copper stannate [R3̄, #148] was studied in TASK, where its magnetic moment per atom equals 0.20 Bohr magnetons per atom. The (110) surface plane of CuCaAs [I4₁md, #109] (7.2 Å thick layer) was studied in HSE06 hybrid DFT, where its computed energy band gap equals 0.95 eV. Within HSE12, the (111) surface plane of cubic Pt₃Zr (4.6 Å thick layer) is found to have a vacuum work function of 5.11 eV. Pb substituting for Ru (Pb_Ru) (site 1 of 2) in Ru₂Si [Pnma, #62] (dopant: Pb, 12.5%) was studied in DFT-LDA, where its density of states within about 0.4 eV of the Fermi energy equals 0.696 states/eV per atom. Within r2SCAN+SOC, the (100) surface plane of Ru₂CeP₂ [I4/mmm, #139] (6.0 Å thick layer) (remark: doubtful: the cell's symmetry or starting geometry may have kept it from a lower structure) is found to have a density of states within about 0.2 eV of the Fermi energy of 1.438 states/eV per atom. Ag₃Pt [Pm3̄m, #221] was studied in vdW-DF-cx, where its density of states within about 0.4 eV of the Fermi energy equals 0.340 states/eV per atom. Within r2SCAN+rVV10, Zn₃SnS₄ [P4̄3m, #215] (remark: doubtful: it includes the strain energy of another functional's geometry) is found to have an enthalpy of formation of -0.68 eV atom⁻¹. Within HSE06 hybrid DFT, the (100) surface plane of CuRuCaSi₂ [I4̄m2, #119] (6.0 Å thick layer) is found to have a vacuum work function of 3.94 eV. Within TM, vanadium substituting for Ta in FeTa [Pm3̄m, #221] (site fraction 1/16) (remark: doubtful: it includes the strain energy of another functional's geometry) is found to have a substitution energy of 0.36 eV. Within r2SCAN meta-GGA, Na₂TeF₆ [P312, #149] is found to have an enthalpy of formation of -2.56 eV atom⁻¹. A neutral In vacancy (V_In) (next to 8 In and 4 Sc) in In₃Sc₂ [P4/m, #83] (scandium-rich, 30 atoms/cell) was studied in r2SCAN+SOC (remark: doubtful: it includes the strain energy of another functional's geometry), where its energy of formation equals -0.09 eV. Within r2SCAN meta-GGA, InCuPd₄ [C2/m, #12] is found to have a separation of the closest pair of atoms of 2.709 Å. Within HSE06 hybrid DFT, a film with its surfaces parallel to the (112̄0) planes of GaTi₂N (about 9 Å thick, orientation given in the ordered crystal's axes, with iron in place of the outermost titanium) is found to have a magnetic moment per atom of 0.40 Bohr magnetons per atom. The (112̄0) surface plane of vanadium monosulfide [P6̄m2, #187] (7.8 Å thick layer) was studied in DFT-LDA, where its magnetic moment per atom equals 0.40 Bohr magnetons per atom. The (100) surface plane of Ni₂ScP₂ [I4/mmm, #139] (5.6 Å thick layer) was studied in vdW-DF (remark: doubtful: it includes the strain energy of another functional's geometry), where its specific surface energy equals 1.50 J m⁻². The (101̄1) surface plane of Mo₂W₂Nb₃ [R3̄m, #166] (7.7 Å thick layer) was studied in HISS, where its vacuum work function equals 4.16 eV. A neutral Ru-on-Cu antisite defect (Ru_Cu) (site 3 of 3) in Zn₄Cu₃Ru [P4/mmm, #123] (periodic cell with 32 atoms) was studied in r2SCAN meta-GGA, where its avg. 1NN radial relaxation around the defect (+ outward, − inward) equals 0.020 Å and its maximum displacement of a host atom from its unrelaxed position equals 0.054 Å. manganese mononitride [I4/mmm, #139] was studied in PBEsol+DMFT, where its maximum dynamically screened moment of a d shell in the paramagnetic state equals 3.287 Bohr magnetons and its largest instantaneous d-electron local moment equals 3.539 Bohr magnetons. Within HISS+SOC, the (11-20) surface of KLuO2 [P63/mmc] (6.7 Å film) is found to have a computed lowest direct bandgap of 3.691 eV. The (010) surface plane of TaZrCrC₃ [Imm2, #44] (4.5 Å thick layer) was studied in WC, where its density of states within about 0.2 eV of the Fermi energy equals 0.591 states/eV per atom, its spin polarisation in the vicinity of the Fermi level equals 46.17 % and its highest spin moment of any atom equals 2.247 Bohr magnetons. The (110) surface plane of CuAg₅ [P4/mmm, #123] (6.0 Å thick layer) was studied in r2SCAN meta-GGA (remark: doubtful), where its density of states within about 0.2 eV of the Fermi energy equals 0.337 states/eV per atom. Zr4Zn3Al [P4/mmm] was studied in BLYP, where its density of states within about 0.4 eV of the Fermi energy equals 0.755 states/eV per atom. The (001) surface of SrAu3Sn3 [Pmmn] (9.5 Å film) was studied in r2SCAN meta-GGA, where its specific surface energy equals 0.46 J m⁻². Within DFT-LDA, the (110) surface plane of ZnPtRhSc [F4̄3m, #216] (8.8 Å thick layer) is found to have a density of states within about 0.2 eV of the Fermi energy of 0.443 states/eV per atom. Within r2SCAN meta-GGA, Ga₂In₄As₅Sb [P2, #3] is found to have a lattice parameter a of 6.027 Å, a cell length b of 6.027 Å and a c-axis length of 9.581 Å. Within HSEsol, Hf4VGa3 [I4/mcm] is found to have a computed energy band gap of 0.00 eV. Within MS0, a film with its surfaces parallel to the (100) planes of chromium diphosphide (approximately 7 Å thick) is found to have a vacuum work function of 4.59 eV. The (100) surface plane of AlInCu₂Se₄ [I4̄2m, #121] (14.2 Å thick layer) was studied in PET-OMat-S (machine-learned potential), where its specific surface energy equals 0.59 J m⁻². InGaAs₂ [Pmc2₁, #26] was studied in sX-LDA, where its computed energy band gap equals 0.40 eV. Measurements on Ga0.5In0.5As (alloy) find a band gap of 0.8 eV (polycrystal, 100 K, direct, n = 5e16 to 2.5e18 cm-3, photoconductivity). Zn substituting for Al (site 3 of 3) in GaAlAs2 [P3m1] (1 in 9) was studied in r2SCAN meta-GGA, where its lattice parameter a equals 3.991 Å, its c-axis length equals 19.81 Å, its average distance from the dopant site to its 4 nearest neighbors equals 2.448 Å and its ΔV_atom/V_atom equals -0.174 %. The (100) surface plane of TiZrSr₂O₆ [I4/m, #87] (11.2 Å thick layer) was studied in DFT (PBEsol), where its ionization energy equals 6.18 eV. Rb substituting for Ba (Rb_Ba) in RuLaMgBaO₆ [I4̄, #82] (site fraction 1/4) was studied in PET-OMat-S (machine-learned potential) (remark: not the ground state), where its substitution energy equals 3.61 eV.